First-principles data

Within PBEsol, a (010)-oriented Ge2SeTe surface in Cm (slab thickness = 8.1 Å) is found to have an E_vac − E_VBM of 4.74 eV.
Within HSE06, a (010)-oriented CsTlTeSe2 surface in C2/m (slab thickness = 10.7 Å) is found to have an E_vac − E_VBM of 4.25 eV.
Within AM05, a (100)-oriented film of yttrium indium gallium nitride YInGaN3 (ca. 11 Å thick, in the ordered crystal's own setting, outermost N sites occupied by Sb) is found to have an E_vac − E_VBM of 4.03 eV.
Within HSE06, a (010)-oriented PbSnSSe surface in Cm (slab thickness = 6.3 Å) is found to have an E_vac − E_VBM of 4.63 eV.
The (100) surface of yttrium bismuth vanadium oxide YBiV2O8 in I-4m2 (slab thickness = 10.8 Å) was studied in SOGGA, where its E_vac − E_VBM equals 7.13 eV.
Within WC, the (100) surface of beryllium cadmium sulfide BeCd3S4 in I-42m (slab thickness = 14.0 Å) is found to have an E_vac − E_VBM of 6.12 eV.
Within PBEsol, the (010) surface of barium lanthanum copper sulfide BaLaCuS3 in P21/m (slab thickness = 4.1 Å) is found to have an E_vac − E_VBM of 4.24 eV.
Within PBEsol, a (110) film of SrCaSn (about 11 Å thick, with Pb for the outermost Ca) is found to have an E_vac − E_VBM of 3.62 eV.